DFT results

HSE06-D3(BJ)//r2SCAN+rVV10 predicts that the reaction [C6H6N]* + HfCl4 → Cl* + [C6H6N]HfCl3 at a full inhibitor layer of aniline (bound by aniline + OH* → C6H6N* + H2O; 4.6 per nm²), less one molecule per cell, on m-HfO2(-111) with surface hydroxyls present as bridging OH (2.3 nm⁻²) and terminal OH (2.3 nm⁻²) (1.31 nm² cell) (remark: not checked against measurements) has a reaction energy (from the separated reactants to the adsorbed products) of -1.03 eV and a reaction energy (from the separated reactants to the separated products) of 0.40 eV.